Simulation summary

* Cu2BeSiTe4 in I-42m: Boltzmann equation in r2SCAN share of the lattice thermal conductivity that is tunnelling between modes at 300 K by the Boltzmann equation in r2SCAN 0.63 %, ratio of the best direction's lattice thermal conductivity to the worst's at 300 K by the Boltzmann equation in r2SCAN 1.29, lattice thermal conductivity in its worst direction at 300 K by the Boltzmann equation in r2SCAN 11.19 W/(m K), mean width of the phonons, as a share of their frequency, at 300 K by the Boltzmann equation in r2SCAN 0.90 %, mean lattice thermal conductivity at 300 K by the Boltzmann equation in r2SCAN 13.35 W/(m K)
* Ge4Se3S in P-1: r2SCAN+D4 bulk modulus 26 GPa
* SbO(PO4) in P212121: r2SCAN lattice thermal conductivity in its best direction at 300 K by the Boltzmann equation in r2SCAN 9.96 W/(m K)
* stannite-type CuZn2GaSe4: phonons at Γ and the response to a field (r2SCAN+rVV10) static permittivity, as AMSET was given it 10.2, polar phonon's effective energy 30 meV
* La2Pd2O5 (lanthanum palladium oxide) in P4_2/m, temperature: 300, mass of: O, mass: 40.0: Boltzmann equation in r2SCAN, with O's mass set to 40 share of the lattice thermal conductivity that is tunnelling between modes at 300 K by the Boltzmann equation in r2SCAN, with one element's mass changed 4.41 %, share of the heat-carrying phonons' scattering that is by four-phonon collisions at 300 K by the Boltzmann equation in r2SCAN, with one element's mass changed 3.9 %, free path beyond which half of the heat is carried at 300 K by the Boltzmann equation in r2SCAN, with one element's mass changed 44.4 nm, lattice thermal conductivity along a at 300 K by the Boltzmann equation in r2SCAN, with one element's mass changed 5.72 W/(m K), lattice thermal conductivity along b at 300 K by the Boltzmann equation in r2SCAN, with one element's mass changed 5.72 W/(m K), lattice thermal conductivity along c at 300 K by the Boltzmann equation in r2SCAN, with one element's mass changed 7.92 W/(m K)
* CuBC4N4 in P-43m: a fit to the RPA's screening (on r2SCAN's bands) inverse range of the screening 1.22 Å⁻¹
* BeCdGe2As4 in I-4, temperature: 300, mass of: Cd, mass: 200.6: Boltzmann equation in r2SCAN, with Cd's mass set to 200.6 mean lattice thermal conductivity at 300 K by the Boltzmann equation in r2SCAN, with one element's mass changed 10.50 W/(m K), lattice thermal conductivity in its best direction at 300 K by the Boltzmann equation in r2SCAN, with one element's mass changed 11.54 W/(m K), lattice thermal conductivity in its worst direction at 300 K by the Boltzmann equation in r2SCAN, with one element's mass changed 8.42 W/(m K), ratio of the best direction's lattice thermal conductivity to the worst's at 300 K by the Boltzmann equation in r2SCAN, with one element's mass changed 1.37, mean lattice thermal conductivity with one isotope of each element at 300 K by the Boltzmann equation in r2SCAN, with one element's mass changed 10.99 W/(m K), mean width of the phonons, as a share of their frequency, at 300 K by the Boltzmann equation in r2SCAN, with one element's mass changed 0.59 %
* CaSn4Te5 in Immm, temperature: 300: Boltzmann equation in r2SCAN+rVV10 mean lattice thermal conductivity at 300 K by the Boltzmann equation in r2SCAN 1.28 W/(m K), lattice thermal conductivity in r2SCAN with dispersion forces at 300 K in the worst direction 0.87 W/(m K), ratio of the lattice thermal conductivity in r2SCAN with dispersion forces at 300 K in the best direction to that in the worst 2.13, mean width of the phonons, as a share of their frequency, in r2SCAN with dispersion forces at 300 K 5.5 %, share of the lattice thermal conductivity that is tunnelling between modes at 300 K by the Boltzmann equation in r2SCAN 26.65 %